| Formula | Space group | System | Method | Remark | Result |
|---|---|---|---|---|---|
| PbGe2Si5 | R3m, No. 160 | - | HSE06 hybrid DFT | - | density of states within about 0.2 eV of the Fermi level 0.047 states/eV per atom |
| FeAl2Si (iron aluminum silicide) | P63/mmc, No. 194 | - | WC | - | density of states within about 0.2 eV of the Fermi level 0.358 states/eV per atom |
| HfMoNiSi2 (hafnium molybdenum nickel silicide) | I-4m2, No. 119 | - | HSE12 | - | density of states within about 0.2 eV of the Fermi level 0.351 states/eV per atom |
| hexagonal molybdenum monophosphide | - | - | HSE06 hybrid DFT | - | density of states within about 0.2 eV of the Fermi level 0.288 states/eV per atom; mean Fermi velocity 7.882 10⁵ m/s |
| W-Ru-Ir compound W2Ru3Ir3 | Amm2, No. 38 | - | r2SCAN+SOC | - | density of states within about 0.2 eV of the Fermi level 0.476 states/eV per atom |
| LiTiTe2 (lithium titanium telluride) | P-3m1, No. 164 | on the lattice of LiScTe2 | DFT (PBEsol) | - | density of states within about 0.2 eV of the Fermi level 0.474 states/eV per atom; mean Fermi velocity 1.522 10⁵ m/s; spin polarisation near the Fermi level 75.53 %; largest spin moment on one atom 0.902 μB |
| ZrSn2CuN (zirconium tin copper nitride) | P4/mmm, No. 123 | - | HSE06 hybrid DFT | doubtful | density of states within about 0.2 eV of the Fermi level 0.353 states/eV per atom |
| Pb5C3Ge2 | I-4m2, No. 119 | - | r2SCAN meta-GGA | doubtful | density of states within about 0.2 eV of the Fermi level 0.140 states/eV per atom |
| Mg-Fe-Pt compound MgFePt2 | P4/mmm, No. 123 | - | HSE06 hybrid DFT | - | density of states within about 0.2 eV of the Fermi level 0.232 states/eV per atom; spin polarisation near the Fermi level -27.32 %; largest spin moment on one atom 3.699 μB |
| Hf-Nb-In compound Hf2NbIn | P4/mmm, No. 123 | - | HSE06 hybrid DFT | - | density of states within about 0.2 eV of the Fermi level 0.653 states/eV per atom |
| Mg-Sc-Ru compound MgSc2Ru | P4/mmm, No. 123 | on the lattice of MgSc2Zr | DFT (PBEsol) | - | density of states within about 0.2 eV of the Fermi level 0.541 states/eV per atom; mean Fermi velocity 4.490 10⁵ m/s |
| iridium diboride | Pmmn, No. 59 | - | r2SCAN+D3(BJ)+SOC | - | density of states within about 0.2 eV of the Fermi level 0.255 states/eV per atom |
| SrGa3Si (strontium gallium silicide) | I4mm, No. 107 | on the lattice of SrAl3Si | HISS | doubtful | density of states within about 0.2 eV of the Fermi level 0.218 states/eV per atom |
| Ti2SiGe3 | Amm2, No. 38 | on the lattice of Mo2SiGe3 | HSE06 hybrid DFT | - | density of states within about 0.2 eV of the Fermi level 0.564 states/eV per atom |
| Hf2GeN | P63/mmc, No. 194 | +1.2% biaxial strain in the (0001) plane | WC | - | density of states within about 0.2 eV of the Fermi level 0.380 states/eV per atom |
| Mg-Cu-In compound MgCuIn | F-43m, No. 216 | - | r2SCAN meta-GGA | - | density of states within about 0.2 eV of the Fermi level 0.381 states/eV per atom; mean Fermi velocity 11.16 10⁵ m/s; shear modulus (Hill average) 27.52 GPa; Young's modulus (Hill average) 72.21 GPa; elastic constant C11 104.6 GPa; elastic constant C12 43.56 GPa |
| Ru-Pt compound RuPt | I41/amd, No. 141 | - | MGGAC | - | density of states within about 0.2 eV of the Fermi level 0.988 states/eV per atom; mean Fermi velocity 4.868 10⁵ m/s |
| Mg6AlGe (magnesium aluminum germanide) | P4/mmm, No. 123 | - | LAK | - | density of states within about 0.2 eV of the Fermi level 0.393 states/eV per atom |
| Ca2AuZn3 | R-3m | - | r2SCAN meta-GGA | - | density of states within about 0.2 eV of the Fermi level 0.492 states/eV per atom; Drude plasma energy (mean over directions) 6.052 eV; Drude plasma energy (in the basal plane) 6.161 eV; Drude plasma energy (along c) 5.827 eV; resistivity times mean free path, ρλ (mean over directions) 11.01 10⁻¹⁶ Ω m²; resistivity times mean free path, ρλ (in the basal plane) 10.32 10⁻¹⁶ Ω m² |
| Li-Ga compound Li3Ga | Fm-3m, No. 225 | -1.2% biaxial strain in the (110) plane | r2SCAN meta-GGA | - | density of states within about 0.2 eV of the Fermi level 0.369 states/eV per atom; mean Fermi velocity 8.654 10⁵ m/s; energy relative to the unstrained cell 0.927 meV/atom; mean in-plane stress, positive in tension -0.856 GPa |
| Ni2B | I4/mcm | +1.2% uniaxial strain along [001] | AM05 | - | density of states within about 0.2 eV of the Fermi level 0.602 states/eV per atom |
| Ir-Ag-Cu-Al compound IrAg2CuAl4 | P3m1, No. 156 | +0.8% uniaxial strain along [11-20] | rev-vdW-DF2 | - | density of states within about 0.2 eV of the Fermi level 0.235 states/eV per atom |
| Au2In2PdSb (gold indium palladium antimonide) | R3m, No. 160 | - | HSE06 hybrid DFT | - | density of states within about 0.2 eV of the Fermi level 0.357 states/eV per atom |
| TaMo5Rh2 | P-4m2 | on the lattice of TaV5Rh2 | r2SCAN+SOC | - | density of states within about 0.2 eV of the Fermi level 1.011 states/eV per atom |
| Sc-Ag-Sn compound ScAgSn | P-6m2, No. 187 | on the lattice of ScAgGa | vdW-DF3-opt1 | - | density of states within about 0.2 eV of the Fermi level 0.543 states/eV per atom; mean Fermi velocity 4.778 10⁵ m/s |
| Au-Cu-Zn compound AuCuZn4 | C2/m, No. 12 | - | r2SCAN+D3(BJ)-ATM | - | density of states within about 0.2 eV of the Fermi level 0.218 states/eV per atom |
| TiNbSi2As2 | P4mm, No. 99 | - | HISS | - | density of states within about 0.2 eV of the Fermi level 0.234 states/eV per atom |
| Ta-Pt compound Ta7Pt | I4/mmm, No. 139 | -0.5% uniaxial strain along [100] | DFT (PBEsol) | - | density of states within about 0.2 eV of the Fermi level 0.677 states/eV per atom; energy relative to the unstrained cell 0.337 meV/atom; uniaxial stress, positive in tension -1.178 GPa |
| MgLu3O | Pm-3m | - | SCAN+rVV10 | - | density of states within about 0.2 eV of the Fermi level 0.478 states/eV per atom |
| Sc-Ru-Ag compound Sc3RuAg2 | P4/mmm, No. 123 | - | HSEsol | - | density of states within about 0.2 eV of the Fermi level 0.499 states/eV per atom; shear modulus (Hill average) 47.41 GPa; Young's modulus (Hill average) 124.0 GPa; elastic constant C11 192.3 GPa; elastic constant C12 68.81 GPa; elastic constant C13 77.50 GPa |
| MgZr3 | I4/mmm | -1.5% biaxial strain in the (001) plane | r2SCAN meta-GGA | doubtful: the average over energy may be far from the value at the Fermi level itself, and can even change the other way | density of states within about 0.2 eV of the Fermi level 0.778 states/eV per atom |
| InAlB2Sb4 | Pmm2, No. 25 | - | AM05 | - | density of states within about 0.2 eV of the Fermi level 0.048 states/eV per atom |